{"compound": "In6P2As2BiSb", "space_group": "C2", "method": "DFT-PBEsol", "energy of mixing from In3PAsSb and In3PAsBi in the Imm2 structure [meV/atom]": 0.936}